Computed values

Task: estimate the DFT (PBEsol) result for Ni in an interstitial position in cubic Y2O3 (most stable configuration on the diffusion path) (remark: not checked against measurements).
Answer: P_min (q = 0), lowest principal value of the elastic dipole tensor P_ij (P > 0 for expansion) 7.1 eV, intermediate eigenvalue of the elastic dipole tensor in charge state 0 (positive for lattice expansion) 9.3 eV and largest eigenvalue of the defect force-dipole tensor at charge 0 (positive when the defect expands the lattice) 11.5 eV